Computed values

| Crystal | Symmetry | Theory | Calculated reach of filled surface states into the gap [eV] |
|---|---|---|---|
| Sr2MgB2O6 | No. 12 | a search for surface states (r2SCAN) | 0.19 |